## CsKSn2Bi2 (P3m1)
r2SCAN+rVV10 shifted to the HSE06 gap results
real part of the refractive index at 589 nm with the electric field perpendicular to c: 4.56
index of refraction for c-polarized light (589 nm): 3.24

## orthorhombic SnNiCa (#62)
r²SCAN results
atomic volume: 20.8 A^3/atom